Computed values

Crystal & Symmetry & Case & Theory & Remark & Result \\
\hline
V-Al compound V$_3$Al & Pm$\bar{3}$n & under biaxial strain of +0.5% in the (001) plane & r2SCAN & - & density 5.474 g/cm³; mean distance to the nearest neighbour 2.418 Å; shortest distance from V to its first shell of neighbours 2.325 Å; longest distance from V to its first shell of neighbours 2.953 Å; strain normal to the (001) plane -1.477 % \\
Mg$_5$ZnS$_4$Te$_2$ & P3m1 & - & PET-MAD-S 1.6+D3(BJ) (machine-learned potential) & - & bulk modulus 51 GPa \\
indium aluminum carbide (InAl$_2$C) & P6$_3$/mmc & at a pressure of 4 GPa & HSE06 & - & theoretical band gap 0.00 eV \\
In-Ag-Sn compound In$_2$Ag$_2$Sn$_3$ & I4/mmm & - & r2SCAN & - & density of states within about 0.2 eV of the Fermi level 0.394 states/eV per atom \\
cobalt indium manganese sulfide (Co$_2$In$_3$MnS$_8$) & R$\bar{3}$m & - & HSE06 & - & theoretical band gap 0.00 eV \\
Mo3RuCN & Imm2 & -1% uniaxial strain along [100] & PBEsol & - & theoretical band gap 0.00 eV \\
calcium magnesium vanadium oxide (CaMgV$_4$O$_{10}$) & Amm2 & - & r2SCAN+rVV10 & doubtful: it includes the strain energy of another functional's geometry & formation energy -2.81 eV/atom \\
scandium copper phosphide (ScCu$_3$P$_2$) & P$\bar{3}$m1 & - & HSE06 & - & density of states within about 0.2 eV of the Fermi level 0.043 states/eV per atom; shear modulus (Hill average) 41.54 GPa; Young's modulus (Hill average) 111.6 GPa; elastic constant C11 229.7 GPa; elastic constant C12 105.4 GPa; elastic constant C13 71.89 GPa \\
RaAgSCl & P4/nmm & - & r2SCAN & - & elastic Debye temperature 170.9 K \\
hafnium tin telluride (HfSn$_2$Te$_6$) & C2/m & - & MS1 & doubtful & density of states within about 0.2 eV of the Fermi level 0.477 states/eV per atom \\
barium aluminum hafnium oxide (BaAl$_2$Hf$_2$O$_8$) & P$\bar{3}$ & - & r2SCAN & doubtful: two programs disagree under PBEsol & formation energy -3.45 eV/atom \\
CrFe3 & R-3m & - & PBEsol & - & net magnetic moment 1.37 μB/atom \\
ScHfFeGe2 & C2/m & - & MACE-MPA-0 (machine-learned potential) & - & bulk modulus 124 GPa \\
SnZn3Se4 & I4/mmm & - & HSE06 & - & theoretical band gap 0.00 eV \\
Re8Ge & I4/mmm & - & LDA & doubtful: it includes the strain energy of another functional's geometry & formation energy 0.12 eV/atom \\
Au$_2$SiS$_2$Se & Imm2 & - & r2SCAN & doubtful: it relaxed to a cell whose proportions differ from the given one's by over 8% & volume 22.8 Å³/atom \\
Ti$_6$CuTeSe & P$\bar{6}$ & - & PBEsol & - & density of states within about 0.2 eV of the Fermi level 0.715 states/eV per atom \\
Mg6AgGa2 & P-62m & - & SevenNet-l3i5 (machine-learned potential) & without LO-TO splitting & highest zone-center phonon frequency 231 cm-1 \\
Zr-Ti-Mo-Zn compound ZrTi$_2$MoZn$_2$ & Cmmm & -1.5% strain applied along the [001] axis & HSE06 & - & theoretical band gap 0.00 eV \\
tantalum palladium nickel silicide (Ta$_2$PdNiSi$_4$) & Pm & - & HSE06 & - & theoretical band gap 0.00 eV \\
Li$_2$HCl & R$\bar{3}$m & - & WC & - & lowest optical phonon at the zone centre (negative if imaginary) 231.6 cm⁻¹ \\
ruthenium oxide (Ru$_9$O$_{10}$) & P$\bar{1}$ & - & PBEsol+DMFT & - & theoretical band gap 0.00 eV \\
D019 MoCo$_3$ & - & under biaxial strain of +0.5% in the (0001) plane & PBEsol & - & strain normal to the (0001) plane -0.304 % \\
ordered Mg$_3$Ga$_{0.5}$Al$_{0.5}$ & P4/mmm & - & PET-OMAD-S (machine-learned potential) & - & formation energy -0.03 eV/atom \\